First-principles data

Within PET-MAD-S 1.6+D3(BJ) (machine-learned potential), WCrS2Se2 in P3m1 (-3% biaxial strain in the (0001) plane, other dimensions held) is found to have a strain energy per atom of 27.62 meV/atom and a ⟨σ∥⟩ (tension positive) of -8.444 GPa.

Within GLLB-SC, open-framework Si (Si24) in Cmcm (at 8 GPa) is found to have a directionally averaged hole effective mass (harmonic mean) of 0.315 m₀. As measured, Si (Fd-3m) at ambient pressure has a hole mass of 0.49 m_e (300 K).

Within r2SCAN meta-GGA, GaBP2 in R3m (remark: without LO-TO splitting) is found to have a top zone-centre optical mode of 729 cm⁻¹.

Within vdW-DF-cx, AuBiF4 in Cmmm is found to have a computed band gap of 0.4 eV.

Within DFT (PBEsol), YGa2N3 in P-3m1 (remark: doubtful) is found to have a directionally averaged hole effective mass (harmonic mean) of 0.679 m₀.

Within SevenNet-l3i5+D3(BJ) (machine-learned potential), Ti2Si3C5 in R3m is found to have a C44 of 19.23 GPa, a VRH Poisson's ratio of 0.364, an aggregate compressional wave velocity VP of 8.003 km s⁻¹, a polycrystalline transverse sound velocity of 3.696 km s⁻¹ and a θD from the mean sound velocity of 554.2 K.

Within DFT (PBEsol), Ti2Pd3 in Cmcm (applied [010]–[001] shear of +1.2%) is found to have an electronic DOS in a window of about ±0.2 eV centered on the Fermi energy of 0.804 states/eV per atom, a strain energy per atom of 0.122 meV/atom and a shear stress component of 0.217 GPa.

Within DFT-LDA, α-lead difluoride in Pnma is found to have a computed band gap of 4.2 eV. In the lab, PbF2 (phase not stated) shows a band gap of 5.8 eV (300 K).

NdNi3C in Pm-3m (P = 6 GPa) was studied in DFT (PBEsol), where its atomic volume equals 12 A^3/atom.

Within PET-MAD-S 1.6 (machine-learned potential), Ag6SbBi in P-6m2 (remark: without LO-TO splitting) is found to have a top zone-centre optical mode of 141 cm⁻¹.

GeSi4C5 in I-4m2 ((001) in-plane biaxial strain of +2.4%) was studied in DFT (PBE), where its directionally averaged hole effective mass (harmonic mean) equals 0.531 m₀, its strain energy per atom equals 14.88 meV/atom and its ⟨σ∥⟩ (tension positive) equals 9.032 GPa.

KO3Br in R3m (uniaxially strained by +2.4% along [1-100]) was studied in DFT (PBE), where its calculated density equals 2.959 g cm⁻³, its mean nearest-neighbor separation equals 1.930 Å, its shortest Br nearest-neighbour distance equals 1.691 Å, its longest Br–X distance (X = first-shell neighbor) equals 1.693 Å and its ⟨ε⊥⟩ equals -0.708 %. In experiments on unstrained KO3Br (R3m), the density is 3.27 g/cm³.

CuAlPt2F12 in P-1 was studied in r2SCAN meta-GGA (remark: doubtful), where its CBM effective mass equals 2.54 m₀.

beta-silicon nitride was studied in PBE+D3, where its computed band gap equals 4.2 eV. In the lab, Si3N4 (amorphous) shows a band gap of 5.0 eV (298 K).

Within r2SCAN meta-GGA, alpha-ZrSi in Pnma (+3% biaxial strain in the (001) plane) is found to have an electronic DOS in a window of about ±0.2 eV centered on the Fermi energy of 0.246 states/eV per atom, a strain energy per atom of 28.84 meV/atom and a ⟨σ∥⟩ (tension positive) of 8.207 GPa.

B4N3P in Cm (-1.5% biaxial strain in the (001) plane) was studied in GFN1-xTB (tight binding), where its CBM effective mass equals 1.53 m₀.

GaAlN2 in P3m1 was studied in GW (G₀W₀@PBE), where its computed min. direct gap equals 4.079 eV.

Pb2In in I4/mmm was studied in DFT (PBEsol), where its electronic DOS in a window of about ±0.2 eV centered on the Fermi energy equals 0.537 states/eV per atom and its mean magnitude of the group velocity on the Fermi surface equals 11.93 10⁵ m/s.

Within DFT-LDA, NaMnAsO4 in Pnma (remark: not the ground state) is found to have a net magnetic moment μ of 0.7 μB per atom.

NaTaN2 in R-3m (+4.5% biaxial (0001) strain at constant perpendicular cell length) was studied in HSE06@PBE, where its computed band gap equals 2.6 eV.

An atomically thin sheet of ZnBi2Te4 (in-plane strain: +1.2%, biaxial) was studied in GLLB-SC, where its directionally averaged hole effective mass (harmonic mean) equals 0.475 m₀.

ScSi2NbO8 in I-4m2 was studied in DFT (PBEsol), where its directionally averaged hole effective mass (harmonic mean) equals 2.450 m₀.

Pb2TiSnO6 in Pmm2 was studied in DFT (PBEsol), where its computed min. direct gap equals 1.720 eV.

HgSbO2 in R-3m was studied in DFT (PBEsol) (remark: doubtful: it relaxed to a cell whose proportions differ from the given one's by over 8%), where its C13 equals 10.80 GPa, its C33 equals 23.60 GPa, its C44 equals 1.21 GPa and its VRH Poisson's ratio equals 0.379.

CdZnSn4O10 in Amm2 (+2% biaxial (010) strain at constant perpendicular cell length) was studied in HSE06@PBE, where its computed band gap equals 2.1 eV.

TaNb4N5 in R-3m (at 8 GPa) was studied in r2SCAN meta-GGA, where its electronic DOS in a window of about ±0.2 eV centered on the Fermi energy equals 0.427 states/eV per atom.

Within MACE-MPA-0+D3(BJ) (machine-learned potential), NaLaZr2O6 in Cm is found to have an atomic volume of 14 A^3/atom.

WReS6 in P4/mmm was studied in PET-MAD-S 1.6 (machine-learned potential) (remark: without LO-TO splitting), where its top zone-centre optical mode equals 485 cm⁻¹.

An atomically thin sheet of WMoO6 was studied in DFT (PBE) (remark: doubtful), where its CBM depth below vacuum equals 7.3 eV.

Within B3LYP, CuFeC2O6 in R-3 is found to have a net magnetic moment μ of 0.5 μB per atom.

AuCuSn2 in P-6m2 was studied in MACE-MPA-0 (machine-learned potential), where its lowest ω_opt(Γ) (< 0 if imaginary) equals 40.79 cm⁻¹.

Sr2HfSnO6 in C2/m was studied in MACE-MPA-0 (machine-learned potential), where its lowest ω_opt(Γ) (< 0 if imaginary) equals 74.20 cm⁻¹.